DFT results

| Compound | Symmetry | Theory | Result |
|---|---|---|---|
| monoclinic PtAuTe4 | C2/m, #12 | r²SCAN+rVV10 | d_NN(Pt–Te) 2.70 Å; d_NN(Au–Te) 2.74 Å |
| Li4PdP2S8 | P-1 | r2SCAN meta-GGA | d_NN(P–S) 2.01 Å; d_NN(Pd–S) 2.34 Å; d_NN(Li–S) 2.50 Å |
| monoclinic Cu3V(PO4)4 | Pm, #6 | r2SCAN meta-GGA | d_NN(P–O) 1.48 Å; d_NN(V–O) 1.77 Å; d_NN(Cu–O) 1.86 Å |
| orthorhombic ZrTiSn | Pnma, #62 | r2SCAN meta-GGA | d_NN(Ti–Sn) 2.80 Å; d_NN(Zr–Sn) 2.95 Å |
| Ti5Al11 | P4mm | r2SCAN meta-GGA | d_NN(Ti–Al) 2.74 Å; distance between nearest aluminum atoms 2.76 Å |
| tetragonal MnCuAl2 | P4/mmm, #123 | r2SCAN meta-GGA | d_NN(Cu–Al) 2.62 Å; d_NN(Mn–Al) 2.62 Å |
| hexagonal BiF3 | P63/mmc, #194 | r2SCAN meta-GGA | d_NN(Bi–F) 2.35 Å |
| orthorhombic NiCu14Si | Amm2, #38 | r2SCAN meta-GGA | distance between nearest copper atoms 2.49 Å; d_NN(Ni–Si) 2.50 Å |
| tetragonal Sc2IrSi2 | P4/mbm, #127 | r2SCAN meta-GGA | distance between nearest silicon atoms 2.39 Å; d_NN(Ir–Si) 2.45 Å; d_NN(Sc–Si) 2.70 Å |
| tetragonal HfPt2Cu | I4/mmm, #139 | r2SCAN meta-GGA | d_NN(Hf–Pt) 2.78 Å; d_NN(Pt–Cu) 2.78 Å |
| tetragonal Y4SnTe3 | I4/mmm, #139 | r²SCAN+rVV10 | d_NN(Y–Sn) 3.00 Å; d_NN(Y–Te) 3.08 Å |
| tetragonal CsTlGeBr4 | I4mm, #107 | r²SCAN+rVV10 | d_NN(Ge–Br) 2.60 Å; d_NN(Tl–Br) 3.14 Å; d_NN(Cs–Br) 3.45 Å |
| triclinic RbBr6Cl | P1, #1 | r²SCAN+rVV10 | distance between nearest bromine atoms 2.40 Å; d_NN(Br–Cl) 2.47 Å; d_NN(Rb–Cl) 3.23 Å |
| orthorhombic V2Co3Rh3 | Pmmm, #47 | r2SCAN meta-GGA | d_NN(Co–Rh) 2.56 Å; distance between nearest cobalt atoms 2.57 Å; d_NN(V–Rh) 2.57 Å |
| orthorhombic Rb2Cu(CO3)2 | Fdd2, #43 | r²SCAN+U | d_NN(C–O) 1.26 Å; d_NN(Cu–O) 1.93 Å; d_NN(Rb–O) 2.83 Å |
| monoclinic TlNpS2F | P21/m, #11 | r²SCAN+rVV10 | d_NN(Np–F) 2.10 Å; d_NN(Np–S) 2.67 Å; d_NN(Tl–F) 2.84 Å |
| rhombohedral Rb3Dy3US8 | R-3m, #166 | r²SCAN+rVV10 | d_NN(U–S) 2.72 Å; d_NN(Dy–S) 2.74 Å; d_NN(Rb–S) 3.32 Å |
| monoclinic SrCl2F2 | C2/m, #12 | r2SCAN meta-GGA | distance between nearest chlorine atoms 2.02 Å; d_NN(Sr–F) 2.45 Å |
| orthorhombic CsUIrO6 | Imma, #74 | r2SCAN meta-GGA | d_NN(Ir–O) 1.85 Å; d_NN(U–O) 2.05 Å; d_NN(Cs–O) 3.29 Å |
| TaV2B6 | P6/mmm | r2SCAN meta-GGA | distance between nearest boron atoms 1.70 Å; d_NN(V–B) 2.34 Å; d_NN(Ta–B) 2.36 Å |
| tetragonal Pd4Au3Al | I4/mmm, #139 | r2SCAN meta-GGA | d_NN(Pd–Al) 2.70 Å; d_NN(Pd–Au) 2.70 Å |
| triclinic C16H48Si8 | P-1, #2 | r²SCAN+rVV10 | d_NN(C–H) 1.09 Å; d_NN(Si–C) 1.88 Å; distance between nearest silicon atoms 2.35 Å |
| orthorhombic Mg2ZrPt | Cmcm, #63 | r2SCAN meta-GGA | d_NN(Mg–Pt) 2.68 Å; d_NN(Zr–Pt) 2.75 Å |
| Sc4Ru3Al | P4/mmm | r2SCAN meta-GGA | d_NN(Sc–Ru) 2.76 Å; d_NN(Sc–Al) 2.86 Å |